Simulation summary

Ag2S (silver sulphide) in Cmcm
functional: hybrid DFT (HSE06)
calculated Eg: 1.68 eV
expt.: Ag2S (P21/c): band gap 1.14 eV

Cs2GeI2Cl4 in I4/mmm
functional: hybrid DFT (HSE06)
calculated Eg: 1.62 eV

Ba3SrO4 in Pm-3m
functional: DD-r²SCANH with spin-orbit coupling
calculated Eg: 4.43 eV

Cs3SbS2F4 in P1
functional: hybrid DFT (HSE06)
calculated Eg: 2.53 eV

SrCa2F6 in P-3m1
functional: r²SCAN0
calculated Eg: 10.37 eV

Li9NSe3 in Pm-3m
functional: hybrid DFT (HSE06)
calculated Eg: 3.19 eV

Na2TlSb in Fm-3m
functional: hybrid DFT (HSE06)
calculated Eg: 0.78 eV

Ag2ZrCl6 in P-31c
functional: hybrid DFT (HSE06)
calculated Eg: 3.39 eV